compound	space group	system	method	remark	result
Cu2SiS3	Cmc2_1, No. 36	uniaxial strain ε = -1% along [100]	DFT-LDA	-	energy relative to the unstrained cell 0.628 meV/atom; uniaxial stress, positive in tension -1.206 GPa
Au	Fm-3m	+3% uniaxial strain along [001]	r2SCAN meta-GGA	doubtful: the k-mesh, or the interpolation on it, may be too coarse	energy relative to the unstrained cell 0.833 meV/atom